Computed values

cubic Ni3Al [Pm-3m], chlorine trapped by the aluminum vacancy / RPBE on rescaled r²SCAN geometries (remark: not checked against measurements; run without spin, though r2SCAN would give the crystal moments; the small cell strains the interstitial, raising its energy) / log10 of the vacancies per host atom needed to trap half of the Cl (100 °C) -48.1 / log10 of the vacancies per host atom needed to trap half of the Cl (400 °C) -27.3 / log10 of the vacancies per host atom needed to trap half of the Cl (800 °C) -17.6